{"formula": "reaction Ir(MeCp)(cod)* + O* → Ir(cyclo[C(CH2)CHCHCHCH])(cod)* + OH* on Ir(111) precovered with 5.0 O per nm²", "case": "1.61 nm² cell, cod: 1,5-cyclooctadiene", "xc": "harmonic transition-state theory on optB88-vdW//rev-vdW-DF2", "remark": "the same calculation in rev-vdW-DF2 missed its lab check on clean surfaces' barriers; may be too fast, as any rise to the separated fragments isn't counted", "log10 of the forward rate constant in s⁻¹ (200 °C, per site at unit coverages)": -1.5, "log10 of the forward rate constant in s⁻¹ (300 °C, per site at unit coverages)": 1.0, "log10 of the forward rate constant in s⁻¹ (400 °C, per site at unit coverages)": 2.8}
{"formula": "the reaction CHCCCHCO* → CHCCCH* + CO* on Rh(100)", "xc": "harmonic transition-state theory on RPBE//rev-vdW-DF2", "log10 of the forward rate constant in s⁻¹ (200 °C)": 10.6, "log10 of the forward rate constant in s⁻¹ (300 °C)": 11.2, "log10 of the forward rate constant in s⁻¹ (400 °C)": 11.7, "log10 of the backward rate constant in s⁻¹ (300 °C, per site at unit coverages)": 0.4}